Simulation summary

Compound; Case; Method; Remark; Result
SiO₂(101) (α-cristobalite, 4.9 single silanols/nm²); "band of the rock of CH3 bonded to C (the highest in wavenumber of 5 such; 3 modes per cell) at the reacting site after the step O-H* + Hf(OiPr)4 → O-Hf(OiPr)3* + iPrOH, 1.6 nm² per periodic cell"; r2SCAN+rVV10; "such values missed their lab check in r2SCAN+rVV10; the product may have lower forms"; "harmonic vibrational frequency of the band's lowest mode 1182 1/cm; position of the band's highest-lying mode in the harmonic approximation 1188 1/cm"
(0001)-oriented α-Al₂O₃ with a hydroxylated surface (15.3 bridging OH sites/nm²); "band of the bend of CH bonded to two C and Ru (mixed with the bend of OH bonded to two Al; the 5th highest in wavenumber of 5 such; 5 modes per cell) at the reacting site after the step O-H* + Ru(EtCp)2 → O-Ru(EtCp)* + EtCpH, 1.4 nm² per periodic cell"; r2SCAN+rVV10; "such values missed their lab check in r2SCAN+rVV10; the product may have lower forms"; "harmonic vibrational frequency of the band's lowest mode 779 1/cm; position of the band's highest-lying mode in the harmonic approximation 831 1/cm"
H/Si(100)-(2×1) at 1 ML coverage (one H on each dimerized Si); "band of the C-C stretch of CH3 bonded to C (mixed with the rock of CH3 bonded to C; skeletal bend at C bonded to three C and N; the highest in wavenumber of 3 such; 4 modes per cell) at the reacting site after the step Si-H* + Mo(NtBu)2(NMe2)2 → Si-Mo(NtBu)2(NMe2)* + HNMe2, 1.2 nm² per periodic cell"; r2SCAN+rVV10; the product may have lower forms; "harmonic vibrational frequency of the band's lowest mode 1224 1/cm; position of the band's highest-lying mode in the harmonic approximation 1233 1/cm; harmonic frequency (E ⊥ surface) 1224 1/cm; ω_harm (E ∥ surface) 1230 1/cm"
clean Ir(111); band of the antisymmetric C-H stretch of CH3 bonded to Ga (4 modes per cell) at the reacting site after the step GaMe3 → GaMe2* + Me*, 1.0 nm² per periodic cell; r2SCAN+rVV10; "such values missed their lab check in r2SCAN+rVV10; the product may have lower forms"; "harmonic vibrational frequency of the band's lowest mode 3102 1/cm; position of the band's highest-lying mode in the harmonic approximation 3120 1/cm"